DFT results

Task: estimate the r2SCAN result for chalcopyrite copper aluminum ditelluride.
Answer: largest coupling of a longitudinal thickness vibration 0.0 %, largest longitudinal piezoelectric strain coefficient 0.7 pC/N, largest longitudinal piezoelectric stress coefficient 0.05 C/m², largest transverse coefficient e31,f of a clamped film 0.05 C/m², largest longitudinal piezoelectric voltage coefficient 8.1 mV m/N and largest harvesting figure e31,f²/ε 0.0 GPa

Task: estimate the r²SCAN+U, with HSE06's ε∞ result for CrP2O7 in P21, no. 4.
Answer: largest coupling of a longitudinal thickness vibration 1.3 %, largest longitudinal piezoelectric voltage coefficient 49.4 mV m/N, largest harvesting figure e31,f²/ε 2.4 GPa and largest coupling of a shear thickness vibration 1.9 %